Computed values

formula; symmetry; system; theory; remark; harmonic mean of the directional hole effective masses [m_e]
Cs2BaZn2Se4; C2/m; -; PBEsol+U; doubtful; 0.918
WSSe; Pm; -; r²SCAN+D3(BJ); -; 0.732
Na₉PTe₃; Pm3̄m; -; HLE17; doubtful; 1.490
La₃Lu₂O₉Y; P3m1; -; DFT-r2SCAN; doubtful; 3.884
SbCl5; P63/mmc; at 1 GPa; r²SCAN+D3(BJ); doubtful; 3.322
PtSe₆SnZr; P3m1; -; MGGAC; doubtful: the gap is so narrow that the bands may be inverted; 0.701
Ac₂BrILa₄O₈; I4/mmm; -; DFT-r2SCAN; -; 1.759
InNaSe₂; I4̄2d; fixed NaInS₂ cell; r²SCAN+rVV10; -; 0.512